DFT results

orthorhombic NiSi (nickel monosilicide) in Pnma, freestanding 1.28 nm thick membrane with (100) surface orientation, made, atomic layers: 20, termination: Si on Ni (both surfaces), as-cut outer layer spacing: 0.87 Å, adsorbate: Cl (ordered, top surface), coverage: 5.4 atoms/nm² | PBEsol on rescaled r2SCAN geometries | density of states at the Fermi level (per atom of the conductor) 0.402 states/(eV atom)
gas-phase abstraction Sc(Me-amd)Cp2 + H → Sc(CH3NC(CH2)NCH3)Cp2 + H2, Me-amd: N,N'-dimethylacetamidinate | ωB97M-V//ωB97X-D3(BJ) (remark: this method missed its lab check on activation energies) | activation enthalpy at 298 K (from separated reactants, doublet path) 31.1 kJ/mol
the reaction BH3* + Cl* → BH2* + HCl* on Ir(111) precovered with 7.8 Cl per nm², 1.03 nm² cell | harmonic transition-state theory on r2SCAN+rVV10//rev-vdW-DF2 (remark: the same calculation in rev-vdW-DF2 missed its lab check on clean surfaces' barriers; the layer rearranges into a higher form than its reference, and a lower one may exist; the search may have missed a lower arrangement of the layer; further bonds break past the saddle) | log10 of the forward rate constant in s⁻¹ (200 °C, per site at unit coverages) 2.8 | log10 of the forward rate constant in s⁻¹ (300 °C, per site at unit coverages) 4.6 | log10 of the forward rate constant in s⁻¹ (400 °C, per site at unit coverages) 5.8
hexagonal La2O3 in P-3m1, F on O's site next to N on O's site, charge -2, on the O site with 6 La at 2.73 Å and the O site with 4 La at 2.37 to 2.45 Å | DFT-r2SCAN (remark: such values missed their lab check, which had only other elements) | initial-state La 3d binding-energy shift from the perfect crystal (one atom 3.9 Å from the defect's centre) -0.15 eV | initial-state La 3d binding-energy shift from the perfect crystal (one atom 4.0 Å from the defect's centre) -0.11 eV | initial-state La 3d binding-energy shift from the perfect crystal (one atom 4.7 Å from the defect's centre) -0.35 eV | initial-state La 3d binding-energy shift from the perfect crystal (one atom 5.3 Å from the defect's centre) -0.31 eV | initial-state La 3d binding-energy shift from the perfect crystal (one atom 5.5 Å from the defect's centre) -0.31 eV | initial-state La 3d binding-energy shift from the perfect crystal (one atom 6.2 Å from the defect's centre) -0.41 eV